Computed values

DFT (r2SCAN) predicts that heavily doped InSb (F-43m) with 3.12% substitution of Sb by Sn ([Sn] = 4.5×10²⁰ cm⁻³) (r2SCAN+rVV10-optimized lattice of the undoped material, ordered uncharged dopants) (remark: not checked against measurements) has a SOC correction to EV − EF in a rigid-band model of the pristine host at equal hole density of 0.161 eV.